Calculated properties

1. InLa$_{4}$Sb$_{2}$ (space group I$\bar{4}$2d): r2SCAN+rVV10 Drude plasma energy ħΩ_p 1.42 eV, RMS Fermi velocity 1.70 ×10⁵ m/s, ρλ 46.3 ×10⁻¹⁶ Ω m², lowest Drude plasma frequency 1.38 eV, maximum plasma frequency 1.49 eV, resistivity–mean free path product along the best axis 43.7 ×10⁻¹⁶ Ω m²
2. Ir$_{4}$EuB$_{4}$ (space group P4$_{2}$/n): r2SCAN meta-GGA Drude plasma energy ħΩ_p 2.09 eV, RMS Fermi velocity 1.78 ×10⁵ m/s, ρλ 25.8 ×10⁻¹⁶ Ω m², lowest Drude plasma frequency 1.20 eV, maximum plasma frequency 3.21 eV, resistivity–mean free path product along the best axis 13.2 ×10⁻¹⁶ Ω m²
3. YRu2Si2 (space group I4/mmm): r2SCAN meta-GGA Drude plasma energy ħΩ_p 4.72 eV, RMS Fermi velocity 5.86 ×10⁵ m/s, ρλ 13.4 ×10⁻¹⁶ Ω m², lowest Drude plasma frequency 4.24 eV, maximum plasma frequency 5.54 eV, resistivity–mean free path product along the best axis 9.92 ×10⁻¹⁶ Ω m²
4. GeTeSe (space group Pmm2): r2SCAN+rVV10 Drude plasma energy ħΩ_p 2.83 eV, RMS Fermi velocity 5.62 ×10⁵ m/s, ρλ 36.5 ×10⁻¹⁶ Ω m², lowest Drude plasma frequency 2.33 eV, maximum plasma frequency 3.58 eV, resistivity–mean free path product along the best axis 23.1 ×10⁻¹⁶ Ω m²